{"compound": "Lu2PtAl3", "space_group": "R-3m, no. 166", "method": "hybrid DFT (HSE06)", "remark": "doubtful: it includes the strain energy of another functional's geometry", "formation enthalpy [eV atom⁻¹]": -0.87}